monoclinic Nb13LiO33 (C2/m, #12) / HISS / calculated min. direct gap: 4.482 eV / hole effective mass mh* harmonically averaged over directions: 6.955 mₑ
Ru2Al3 (I4/mmm), +1.5% uniaxial strain along [100] / r2SCAN / atomic volume: 13.6 Å^3/atom
Zr7Mn2 (C2/m) / PBEsol / enthalpy of formation: -0.03 eV per atom
tetragonal BiFeCu (P4/nmm, #129), uniaxial strain ε = +0.8% along [001] / PBEsol+SOC / D(E) averaged from about 0.2 eV below to about 0.2 eV above EF: 0.451 states/eV per atom / largest atomic spin magnetic moment: 2.490 Bohr magnetons / max. abs. orbital moment on a single atom: 0.116 Bohr magnetons
monoclinic ordered PbCd0.5Zn0.5Se2 (Pm, #6) / PET-MAD-S 1.6 (machine-learned potential) / enthalpy of formation: -0.64 eV per atom
LaTaN2O (P4mm) / BEEF-vdW / bulk modulus: 144 GPa
Ga4As3N (Pm-3m) / LAK (remark: doubtful) / D(E) averaged from about 0.2 eV below to about 0.2 eV above EF: 0.468 states/eV per atom
IrAl2 (Fm-3m), +1% uniaxial strain along [111] / r2SCAN-L / atomic volume: 16.8 Å^3/atom
CrRh2Te4 (C2/m) / BLYP / net magnetic moment μ: 0.47 μB/atom
MgTiIrGa (F-43m) / HSE06 / atomic volume: 14.8 Å^3/atom
D022 NbAl3 (I4/mmm), +1% biaxial strain in the (110) plane / revTPSS / atomic volume: 16.0 Å^3/atom
monoclinic ordered Hf0.5Ti0.5CoB3 (C2/m, #12) / OFR2 / D(E) averaged from about 0.4 eV below to about 0.4 eV above EF: 0.256 states/eV per atom